First-principles data

La3YAu4Ge4 [C2/m, no. 12] | PET-OMAD-S (machine-learned potential) | shear modulus (VRH average): 38.42 GPa | modulus of elasticity (Hill average): 100.4 GPa | maximum phonon frequency at Γ (simulation cell): 205.5 1/cm | ΔE_mix vs. P63/mmc LaAuGe and P63/mmc YAuGe: 0.625 meV/atom | Poisson's ratio from the Hill-averaged bulk and shear moduli: 0.306 | isotropic aggregate V_P: 3.759 km s⁻¹
RhAuCuZn [F-43m, no. 216] | PET-OMAD-S (machine-learned potential) | shear modulus (VRH average): 37.09 GPa | modulus of elasticity (Hill average): 103.9 GPa | c11: 182.6 GPa | c12: 171.4 GPa | c44: 98.39 GPa | Poisson's ratio from the Hill-averaged bulk and shear moduli: 0.401
Sr4Li3AgTe4F4 [I-42m, no. 121] | PET-MAD-S 1.6 (machine-learned potential) | shear modulus (VRH average): 24.94 GPa | modulus of elasticity (Hill average): 63.14 GPa | maximum phonon frequency at Γ (simulation cell): 365.7 1/cm | ΔE_mix vs. P4/nmm SrLiTeF and P4/nmm SrAgTeF: 0.726 meV/atom | Poisson's ratio from the Hill-averaged bulk and shear moduli: 0.266 | isotropic aggregate V_P: 3.970 km s⁻¹
Na2AgI2Cl [Immm] | r2SCAN | shear modulus (VRH average): 10.28 GPa | modulus of elasticity (Hill average): 26.82 GPa | ΔE_mix vs. Immm Na2AgCl3 and Immm Na2AgI3: 7.045 meV/atom | Poisson's ratio from the Hill-averaged bulk and shear moduli: 0.304 | isotropic aggregate V_P: 2.933 km s⁻¹ | polycrystalline transverse sound velocity: 1.556 km s⁻¹
NbW2 [P21/m] | PET-OMAD-S (machine-learned potential) | shear modulus (VRH average): 90.41 GPa | modulus of elasticity (Hill average): 241.2 GPa | Poisson's ratio from the Hill-averaged bulk and shear moduli: 0.334 | isotropic aggregate V_P: 4.813 km s⁻¹ | polycrystalline transverse sound velocity: 2.402 km s⁻¹ | Debye characteristic temperature from elastic data: 316.6 K
rock-salt strontium polonide | r2SCAN | shear modulus (VRH average): 19.69 GPa | modulus of elasticity (Hill average): 48.75 GPa | c11: 73.41 GPa | c12: 9.83 GPa | c44: 14.14 GPa | Poisson's ratio from the Hill-averaged bulk and shear moduli: 0.238
NbTa6W2 [Immm] | MACE-MPA-0 (machine-learned potential) | shear modulus (VRH average): 58.56 GPa | modulus of elasticity (Hill average): 162.0 GPa | maximum phonon frequency at Γ (simulation cell): 189.3 1/cm | ΔE_mix vs. I4/mmm NbW8 and I4/mmm NbTa8: -46.49 meV/atom | Poisson's ratio from the Hill-averaged bulk and shear moduli: 0.384 | isotropic aggregate V_P: 4.389 km s⁻¹
CdHgZn2Se4 [Pm, no. 6] | r2SCAN | shear modulus (VRH average): 20.95 GPa | modulus of elasticity (Hill average): 55.99 GPa | maximum phonon frequency at Γ (simulation cell): 215.4 1/cm | ΔE_mix vs. Pmn21 HgZnSe2 and Pmn21 CdZnSe2: 0.539 meV/atom | Poisson's ratio from the Hill-averaged bulk and shear moduli: 0.336 | isotropic aggregate V_P: 3.718 km s⁻¹
ScZr3In3 [P6_3/m, no. 176] | PET-MAD-S 1.6 (machine-learned potential) | shear modulus (VRH average): 23.10 GPa | modulus of elasticity (Hill average): 62.42 GPa | c11: 101.7 GPa | c12: 53.74 GPa | c13: 52.26 GPa | c33: 109.9 GPa
Sr4Sn2SbP3 [Cm, no. 8] | PET-OMat-S (machine-learned potential) | shear modulus (VRH average): 13.24 GPa | modulus of elasticity (Hill average): 35.44 GPa | maximum phonon frequency at Γ (simulation cell): 288.8 1/cm | ΔE_mix vs. Cmc21 Sr2SnSb2 and Cmc21 Sr2SnP2: 12.01 meV/atom | Poisson's ratio from the Hill-averaged bulk and shear moduli: 0.339 | isotropic aggregate V_P: 3.490 km s⁻¹
Li9Sb2As [Immm, no. 71] | MACE-MPA-0 (machine-learned potential) | shear modulus (VRH average): 28.17 GPa | modulus of elasticity (Hill average): 66.53 GPa | maximum phonon frequency at Γ (simulation cell): 397.0 1/cm | ΔE_mix vs. Fm-3m Li3Sb and Fm-3m Li3As: 6.699 meV/atom | Poisson's ratio from the Hill-averaged bulk and shear moduli: 0.181 | isotropic aggregate V_P: 4.771 km s⁻¹
Na4MgZnCl4Br4 [Immm, no. 71] | PET-OMat-S (machine-learned potential) | shear modulus (VRH average): 10.31 GPa | modulus of elasticity (Hill average): 25.88 GPa | maximum phonon frequency at Γ (simulation cell): 271.4 1/cm | ΔE_mix vs. Cmmm Na2MgCl2Br2 and Cmmm Na2ZnCl2Br2: 0.256 meV/atom | Poisson's ratio from the Hill-averaged bulk and shear moduli: 0.255 | isotropic aggregate V_P: 3.309 km s⁻¹
Ti3RhCo2Ir6 [P2/m, no. 10] | PBEsol | shear modulus (VRH average): 161.2 GPa | modulus of elasticity (Hill average): 409.8 GPa | maximum phonon frequency at Γ (simulation cell): 288.6 1/cm | ΔE_mix vs. P2/m Ti3RhCo8 and P2/m Ti3RhIr8: -8.370 meV/atom | Poisson's ratio from the Hill-averaged bulk and shear moduli: 0.271 | isotropic aggregate V_P: 5.725 km s⁻¹
Sn6SiGe3 [R3m] | PET-OMAD-S (machine-learned potential) | shear modulus (VRH average): 21.75 GPa | modulus of elasticity (Hill average): 56.61 GPa | c11: 80.28 GPa | c12: 32.02 GPa | c13: 28.52 GPa | c33: 88.91 GPa
Cd3Hg2Se2S3 [Imm2, no. 44] | Stillinger-Weber (force field) | shear modulus (VRH average): 30.16 GPa | modulus of elasticity (Hill average): 77.43 GPa | maximum phonon frequency at Γ (simulation cell): 363.8 1/cm | ΔE_mix vs. Imm2 Cd3Hg2Se5 and Imm2 Cd3Hg2S5: 1.719 meV/atom | Poisson's ratio from the Hill-averaged bulk and shear moduli: 0.284 | isotropic aggregate V_P: 3.975 km s⁻¹
ZrCuGe [P4/nmm, no. 129] | PET-OMat-S (machine-learned potential) | shear modulus (VRH average): 77.22 GPa | modulus of elasticity (Hill average): 193.3 GPa | c11: 214.9 GPa | c12: 86.68 GPa | c13: 86.14 GPa | c33: 220.6 GPa
Pb8Se3S3 [C2/m, no. 12] | SevenNet-l3i5 (machine-learned potential) | shear modulus (VRH average): 7.94 GPa | modulus of elasticity (Hill average): 21.67 GPa | maximum phonon frequency at Γ (simulation cell): 215.0 1/cm | Poisson's ratio from the Hill-averaged bulk and shear moduli: 0.365 | isotropic aggregate V_P: 2.187 km s⁻¹ | polycrystalline transverse sound velocity: 1.007 km s⁻¹
MgGaAlSe2S2 [C2, no. 5] | HSE06 | shear modulus (VRH average): 22.49 GPa | modulus of elasticity (Hill average): 57.08 GPa | Poisson's ratio from the Hill-averaged bulk and shear moduli: 0.269 | isotropic aggregate V_P: 4.556 km s⁻¹ | polycrystalline transverse sound velocity: 2.561 km s⁻¹ | Debye characteristic temperature from elastic data: 295.2 K
La2GaSi5 [Amm2, no. 38] | PET-MAD-S 1.6 (machine-learned potential) | shear modulus (VRH average): 42.65 GPa | modulus of elasticity (Hill average): 105.9 GPa | maximum phonon frequency at Γ (simulation cell): 347.9 1/cm | Poisson's ratio from the Hill-averaged bulk and shear moduli: 0.241 | isotropic aggregate V_P: 4.941 km s⁻¹ | polycrystalline transverse sound velocity: 2.885 km s⁻¹
PbSn2Se2Te [P3m1] | PBEsol | shear modulus (VRH average): 30.57 GPa | modulus of elasticity (Hill average): 76.51 GPa | c11: 91.16 GPa | c12: 25.00 GPa | c13: 39.19 GPa | c33: 72.60 GPa
Nb3Mo2CrC2N4 [Cm] | PET-OMat-S (machine-learned potential) | shear modulus (VRH average): 161.5 GPa | modulus of elasticity (Hill average): 405.4 GPa | maximum phonon frequency at Γ (simulation cell): 671.1 1/cm | ΔE_mix vs. C2/m Nb3Mo2CrN6 and C2/m Nb3Mo2CrC6: -11.49 meV/atom | Poisson's ratio from the Hill-averaged bulk and shear moduli: 0.255 | isotropic aggregate V_P: 7.917 km s⁻¹
TaNbN2 [P-62m, no. 189] | PET-OMat-S (machine-learned potential) | shear modulus (VRH average): 220.1 GPa | modulus of elasticity (Hill average): 541.0 GPa | c11: 619.7 GPa | c12: 199.4 GPa | c13: 146.4 GPa | c33: 778.4 GPa
Pb4SeTe2S [Cmmm, no. 65] | GFN1-xTB (tight binding) | shear modulus (VRH average): 46.85 GPa | modulus of elasticity (Hill average): 121.2 GPa | maximum phonon frequency at Γ (simulation cell): 205.4 1/cm | Poisson's ratio from the Hill-averaged bulk and shear moduli: 0.294 | isotropic aggregate V_P: 4.229 km s⁻¹ | polycrystalline transverse sound velocity: 2.286 km s⁻¹
Co8Au [I4/mmm, no. 139] | MACE-MPA-0 (machine-learned potential) | shear modulus (VRH average): 89.89 GPa | modulus of elasticity (Hill average): 230.8 GPa | c11: 311.4 GPa | c12: 86.78 GPa | c13: 137.8 GPa | c33: 251.6 GPa
TaNbO5 [Cm, no. 8] | r2SCAN (remark: doubtful: it relaxed to a cell whose proportions differ from the given one's by over 8%) | shear modulus (VRH average): 24.42 GPa | modulus of elasticity (Hill average): 64.99 GPa | ΔE_mix vs. C2/m Ta2O5 and C2/m Nb2O5: 2.013 meV/atom | Poisson's ratio from the Hill-averaged bulk and shear moduli: 0.331 | isotropic aggregate V_P: 4.459 km s⁻¹ | polycrystalline transverse sound velocity: 2.242 km s⁻¹
Mg3CdB8 [P6/mmm] | SevenNet-0 (machine-learned potential) | shear modulus (VRH average): 55.07 GPa | modulus of elasticity (Hill average): 147.7 GPa | c11: 365.5 GPa | c12: 148.4 GPa | c13: 67.27 GPa | c33: 193.1 GPa
Bi4Te4SO [P2/m, no. 10] | rev-vdW-DF2 | shear modulus (VRH average): 17.20 GPa | modulus of elasticity (Hill average): 43.97 GPa | maximum phonon frequency at Γ (simulation cell): 206.9 1/cm | Poisson's ratio from the Hill-averaged bulk and shear moduli: 0.278
Nb2WMo6 [C2/m] | PET-OMAD-S (machine-learned potential) | shear modulus (VRH average): 84.97 GPa | modulus of elasticity (Hill average): 228.1 GPa | Poisson's ratio from the Hill-averaged bulk and shear moduli: 0.342 | isotropic aggregate V_P: 5.663 km s⁻¹ | polycrystalline transverse sound velocity: 2.774 km s⁻¹ | Debye characteristic temperature from elastic data: 369.7 K
LaPt2Ni3 [P6/mmm, no. 191] | PET-OMat-S (machine-learned potential) | shear modulus (VRH average): 61.75 GPa | modulus of elasticity (Hill average): 162.3 GPa | c11: 214.2 GPa | c12: 111.5 GPa | c13: 96.76 GPa | c33: 277.0 GPa
Li2PdBr6 [P-31m] | rVV10 | shear modulus (VRH average): 5.69 GPa | modulus of elasticity (Hill average): 15.44 GPa | c11: 41.74 GPa | c12: 12.10 GPa | c13: 7.95 GPa
GdNiAl [P-62m, no. 189] | SevenNet-0 (machine-learned potential) | shear modulus (VRH average): 21.98 GPa | modulus of elasticity (Hill average): 61.06 GPa | c11: 118.1 GPa | c12: 70.90 GPa | c13: 84.94 GPa | c33: 107.2 GPa
Ca5ZnO6 [C2/m, no. 12] | rigid-ion Morse (force field) | shear modulus (VRH average): 66.52 GPa | modulus of elasticity (Hill average): 169.1 GPa | Poisson's ratio from the Hill-averaged bulk and shear moduli: 0.271 | isotropic aggregate V_P: 7.388 km s⁻¹ | polycrystalline transverse sound velocity: 4.141 km s⁻¹ | Debye characteristic temperature from elastic data: 585.0 K